DFT results

Task: estimate the LDA result for MnPd6PtRh (Cm) (remark: not the ground state).
Answer: DOS within ~0.4 eV of EF 1.396 states/eV per atom, degree of spin polarisation around EF 16.52 % and largest on-site spin moment 3.615 μB

Q: What does SevenNet-l3i5 (machine-learned potential) give for MoTa6 (101) (I4/mmm) (9.6 Å thick)?
A: The surface energy γ is 2.3 J/m2.

Q: What does PBEsol give for a neutral cobalt vacancy defect (VCo) in Co3MoRh3Ta (P-6m2) (24-atom cell, μi = μi(pure element))?
A: The E_f is 2.1 eV.

Task: estimate the GAM result for δ′-NbN (P63/mmc).
Answer: DOS within ~0.4 eV of EF 0.213 states/eV per atom

Task: estimate the r2SCAN result for a silver dopant on a ruthenium site (AgRu) (site 3 of 3) in MgRu5Y6 (C2/m) (site fraction 1/10).
Answer: lattice parameter along the a axis 8.497 Å, length of lattice vector b 14.64 Å, lattice constant c 4.889 Å, average distance from the dopant site to its 8 nearest neighbors 3.037 Å and change in average atomic volume 1.592 %

Q: What does LDA give for Hf4Ir4MoW3Zr4 (P-43m)?
A: The volume per atom is 17 A^3/atom.

Task: estimate the HSE06 result for Bi3O2S4Sb (Cm) (remark: doubtful: it includes the strain energy of another functional's geometry).
Answer: Bi2OS2–Sb2OS2 mixing energy (C2/m endmembers as reference) 23.20 meV per atom

Task: estimate the PBEsol result for NbPdSi (Pnma).
Answer: volume per atom 15 A^3/atom

Q: What does WC give for NbO4V (001) (I4_1/a) (5.1 Å thick) (remark: doubtful: it includes the strain energy of another functional's geometry)?
A: The surface energy γ is 0.7 J/m2.

Q: What does HSE06 give for Pb3Se4Sn (010) (C2/m) (8.6 Å thick)?
A: The calculated VBM–CBM gap is 1.4 eV.

Q: What does HSE06 give for a neutral chlorine vacancy defect (VCl) (site 1 of 2) in Cl3IPdRb2 (Amm2) (28-atom simulation cell) (remark: doubtful)?
A: The calculated widest band gap in the vicinity of the Fermi level is 1.489 eV.

Q: What does HSE06 give for ordered Sn0.25Si0.75 (010) (Imm2) (13.2 Å film with H-terminated surfaces)?
A: The calculated VBM–CBM gap is 0.9 eV.

Task: estimate the LDA result for MgRu2Al3 (P4/mmm).
Answer: calculated VBM–CBM gap 0.0 eV

Task: estimate the PET-OMat-S (machine-learned potential) result for NiTa4V (Amm2).
Answer: ΔEf 0.0 eV/atom

Task: estimate the HSE06 result for Br2IRb (C2/m).
Answer: calculated VBM–CBM gap 2.9 eV

Q: What does HSE03 give for La2PTe (Pmmn)?
A: The bulk elastic modulus is 65 GPa.

Task: estimate the PBEsol result for BCaPt3 (P-6m2).
Answer: DOS within ~0.4 eV of EF 0.217 states/eV per atom

Task: estimate the HSE06 result for NZnZr2 (11-20) (R-3m) (4.9 Å thick) (remark: doubtful: it includes the strain energy of another functional's geometry).
Answer: surface energy γ 1.9 J/m2

Task: estimate the r2SCAN result for Ga5SnTi4 (P4/m).
Answer: calculated VBM–CBM gap 0.0 eV

Task: estimate the PBEsol result for AgAl2Au (P-1).
Answer: volume per atom 17 A^3/atom

Task: estimate the PBEsol+DMFT result for GeNiTi half-Heusler.
Answer: maximum dynamically screened moment of a d shell in the paramagnetic state 0.020 μB and highest instantaneous on-site magnetic moment of the d electrons 1.606 μB

Task: estimate the HSE06 result for Cu3Pt4W (100) (I4/mmm) (3.9 Å thick) (remark: doubtful: it includes the strain energy of another functional's geometry).
Answer: surface energy γ 2.0 J/m2

Task: estimate the PBEsol result for Al2NiPd6 (Fmmm).
Answer: bulk elastic modulus 189 GPa

Q: What does MVS give for a neutral nitrogen vacancy defect (Va_N) in Cl4NV (P-1) (36-atom simulation cell)?
A: The total spin magnetic moment of the cell is 0.959 μB and the largest on-site spin moment is 1.020 μB.

Task: estimate the rev-vdW-DF2 result for ClFeMoO4 (P4/nmm) (remark: not the ground state).
Answer: largest on-site spin moment 3.871 μB

Task: estimate the r2SCAN+rVV10 result for a neutral Si vacancy in inverse Heusler Fe2CoSi (F-43m) (32-atom cell).
Answer: DOS within ~0.4 eV of EF 0.547 states/eV per atom, degree of spin polarisation around EF -17.60 %, total spin magnetic moment of the cell 45.4 μB and largest on-site spin moment 2.861 μB

Task: estimate the HISS result for a free-standing 2D crystal of CdI2-type S2Si (P-3m1) (2-layer).
Answer: calculated VBM–CBM gap 2.7 eV

Task: estimate the PBEsol result for a neutral carbon interstitial defect (C_i) in Al4Au8Y (C2/m) (26-atom simulation cell).
Answer: DOS within ~0.4 eV of EF 0.315 states/eV per atom

Q: What does r2SCAN give for a vanadium dopant on a niobium site in CNbTa (P3m1) (x_V = 25%)?
A: The DOS within ~0.4 eV of EF is 0.340 states/eV per atom.

Task: estimate the vdW-DF2 result for Li2IrSi3 (P63/mmc) (remark: doubtful: it includes the strain energy of another functional's geometry).
Answer: ΔEf -0.3 eV/atom

Q: What does PET-OMat-S+D3(BJ) (machine-learned potential) give for Hf substituting for La in Ba2LaRuO6 (P-1) (1 in 4) (remark: not the ground state)?
A: The ΔE_sub is -1.4 eV.

Q: What does PBEsol give for CdScTa (Fmm2) (remark: doubtful: the average over energy may be far from the value at the Fermi level itself, and can even change the other way)?
A: The DOS within ~0.4 eV of EF is 0.673 states/eV per atom.